Simulation summary

When tetragonal La2RhGa7 (P-4m2) is calculated with r²SCAN, the closest Ga–Ga contact distance is 2.53 Å, the minimum rhodium–gallium bond distance d_min is 2.53 Å and the minimum lanthanum–gallium bond distance d_min is 3.29 Å.
When Sc3Co4As4 (Immm) is calculated with r²SCAN, the minimum cobalt–arsenic bond distance d_min is 2.33 Å and the minimum scandium–arsenic bond distance d_min is 2.71 Å.
We ran r²SCAN on rhombohedral Ba3Au4 (R-3) and found that its closest Au–Au contact distance is 3.13 Å and its minimum barium–gold bond distance d_min is 3.21 Å.
When tetragonal MnNi14Sb (P4/mmm) is calculated with r²SCAN, the closest Ni–Ni contact distance is 2.44 Å, the minimum manganese–nickel bond distance d_min is 2.52 Å and the minimum nickel–antimony bond distance d_min is 2.52 Å.
We ran r²SCAN on Nb4Rh5Ga (Pmmm) and found that its closest Rh–Rh contact distance is 2.71 Å, its minimum rhodium–gallium bond distance d_min is 2.73 Å and its minimum niobium–rhodium bond distance d_min is 2.75 Å.
We ran r²SCAN on tetragonal Ti2NiIrCu2Al2 (P-4m2) and found that its minimum copper–aluminum bond distance d_min is 2.57 Å, its minimum nickel–aluminum bond distance d_min is 2.57 Å, its minimum titanium–copper bond distance d_min is 2.57 Å, its minimum titanium–nickel bond distance d_min is 2.57 Å and its minimum titanium–iridium bond distance d_min is 2.61 Å.
We ran r2SCAN+U on monoclinic FrV(PO4)2 (C2/m) and found that its minimum phosphorus–oxygen bond distance d_min is 1.48 Å, its minimum vanadium–oxygen bond distance d_min is 1.82 Å and its minimum francium–oxygen bond distance d_min is 3.17 Å.
When monoclinic Li3SmDy2S6 (C2/m) is calculated with r²SCAN, the minimum lithium–sulfur bond distance d_min is 2.69 Å, the minimum dysprosium–sulfur bond distance d_min is 2.73 Å and the minimum samarium–sulfur bond distance d_min is 2.78 Å.
We ran r²SCAN on Sr5Mg4In4 (I4/m) and found that its minimum magnesium–indium bond distance d_min is 2.99 Å and its minimum strontium–indium bond distance d_min is 3.46 Å.
We ran r²SCAN on hexagonal ordered Ti2In0.5Al0.5N (P-6m2) and found that its minimum titanium–nitrogen bond distance d_min is 2.08 Å, its minimum titanium–aluminum bond distance d_min is 2.83 Å and its minimum titanium–indium bond distance d_min is 2.97 Å.
We ran r²SCAN on monoclinic TlAsOF4 (P2_1/c) and found that its minimum arsenic–fluorine bond distance d_min is 1.75 Å, its minimum arsenic–oxygen bond distance d_min is 1.80 Å and its minimum thallium–fluorine bond distance d_min is 2.81 Å.
When tetragonal Ca2LaSiN (P4/mmm) is calculated with r²SCAN, the minimum calcium–nitrogen bond distance d_min is 2.40 Å, the minimum lanthanum–nitrogen bond distance d_min is 2.50 Å and the minimum lanthanum–silicon bond distance d_min is 3.39 Å.